DFT results

Formula	Symmetry	System	Method	Result
TaRuCoAl	P4mm, #99	-	LDA	electronic DOS in a window of about ±0.2 eV centered on the Fermi energy 0.565 states/eV per atom; mean Fermi speed 3.370 10⁵ m/s
HfSi	Cmmm	on the lattice of TiSi	MS2	electronic DOS in a window of about ±0.2 eV centered on the Fermi energy 0.308 states/eV per atom; mean Fermi speed 7.118 10⁵ m/s
TaTe2	P63/mmc, #194	-	LDA	electronic DOS in a window of about ±0.2 eV centered on the Fermi energy 0.922 states/eV per atom
Rh3Co7	P3m1, #156	+2% biaxial strain in the (0001) plane	LDA	electronic DOS in a window of about ±0.2 eV centered on the Fermi energy 1.198 states/eV per atom; spin polarization ratio near the Fermi energy -15.06 %; maximum site-projected spin moment 1.703 Bohr magnetons
HfV2W3	Cmmm	-	LDA (VWN)	electronic DOS in a window of about ±0.2 eV centered on the Fermi energy 0.943 states/eV per atom
Mn2GaAl2Ge	P4mm, #99	-	PBE	electronic DOS in a window of about ±0.2 eV centered on the Fermi energy 0.299 states/eV per atom; spin polarization ratio near the Fermi energy -6.54 %; maximum site-projected spin moment 2.001 Bohr magnetons
SnGe	I-4m2, #119	-	LAK	electronic DOS in a window of about ±0.2 eV centered on the Fermi energy 0.424 states/eV per atom
Co2NiSi6	I4/mmm	-	WC	electronic DOS in a window of about ±0.2 eV centered on the Fermi energy 0.244 states/eV per atom